Crystal  Symmetry  Method  Result
HfNi5P  #123  r²SCAN  interband ε2 (3 eV) 17; interband ε2 (5 eV) 10
Ag2MgNiF6  #225  r2SCAN+U  distance to the next valence band of its spin 0.00 eV
TaCo2Ru  #123  r²SCAN  mean Bader charge (Ta) 1.28 e; mean Bader charge (Co) -0.27 e; mean Bader charge (Ru) -0.73 e
PrFe4B4  #86  r²SCAN  bulk modulus 156 GPa